Computed values

BaNiO3 (space group P63mc), Cd substituting for Ni, 1 in 6
functional: GGA-PBEsol
remark: doubtful: the moment doesn't fit the electron count, so bands are partly filled on this k-mesh
net spin moment of the cell: 1.851 μB
largest spin moment on one atom: 0.173 μB